Computed values

1. CH4 adsorbed on the mixed aluminum/cobalt-terminated (110) face of CoAl already covered with 6.6 Al(CH3) species per square nanometer, lateral cell area: 0.91 nm²: rev-vdW-DF2 (remark: this method missed its lab check on clean surfaces) adsorption energy E_ads (negative = bound) -0.10 eV, change in adsorption energy relative to the clean surface (positive = weaker binding) 0.02 eV
2. VN (space group P-6m2, hexagonal), vacancy-assisted Rh migration, V-site substitutional–vacancy pair, vacancy also on the V site: DFT-r2SCAN (remark: not checked against measurements; activation energies built on it missed their lab check) activation energy for migration within the (001) plane 2.81 eV, upper-bound activation energy for migration in three dimensions 2.83 eV, highest transition-state energy among the impurity hops, referenced to the ground-state impurity–vacancy complex 2.81 eV
3. Mo (space group Im-3m, cubic), W_Mo–F_Mo pair (with F off-center), separated by 4.17 Å, their lattice sites by 3.15 Å, no host atom adjacent to both, 5 Mo around F, 108-site supercell: DFT-r2SCAN change in relaxation volume upon pair formation 0.0 Å³, max. displacement of a matrix atom 0.08 Å, Bader charge on W -0.24 e, shortest tungsten-molybdenum distance 2.72 Å, W off-site displacement 0.04 Å, Bader charge on F -0.79 e
4. PH2* dissociation to PH* + H* at the (111) surface of copper: harmonic transition-state theory on optB88-vdW//rev-vdW-DF2 (remark: the same calculation in rev-vdW-DF2 missed its lab check on barriers) decadic logarithm of the forward rate coefficient in s⁻¹ at 200 °C 7.1, decadic logarithm of the forward rate coefficient in s⁻¹ at 300 °C 8.1, decadic logarithm of the forward rate coefficient in s⁻¹ at 400 °C 8.8, 300 °C reverse rate constant per site at unit coverages, log10(k/s⁻¹) 8.0